{"compound": "Si hopping along Si³⁺-Si³⁺-O at a Si(110)/SiO2 interface, model H (entry 10: Si-Si 2.32 Å, Si-O-Si 122°) at +4.0% strain", "method": "PET-MAD (a learned potential)", "formation energy relative to the atom in crystalline Si [eV]": 3.38, "energy change in the hop [eV]": 0.041}
{"compound": "hop of carbon along Si(III)-O-Si(IV) (across site 13, bond angle of 136° at O) at the model C interface between silicon (110) and SiO2 under +3.2% strain", "method": "PET-MAD (a learned potential)", "formation energy relative to the atom in crystalline Si [eV]": 3.66, "energy change in the hop [eV]": -0.0231}
{"compound": "Si³⁺→O→Si⁴⁺ migration path of P at the (110) Si–SiO2 interface (structure E, across #1, θ(Si-O-Si) = 115°)", "method": "PET-MAD (a learned potential)", "formation energy relative to the atom in crystalline Si [eV]": 4.02, "energy change in the hop [eV]": 0.318}
{"compound": "single germanium atom migrating along the O–Si⁴⁺–O linkage around site 4 (Si–O–Si angles 126° and 162°) at the model A Si(001)–SiO2 interface subjected to -7.0% strain", "method": "PET-MAD (a learned potential)", "formation energy relative to the atom in crystalline Si [eV]": 4.36, "energy change in the hop [eV]": 0.492}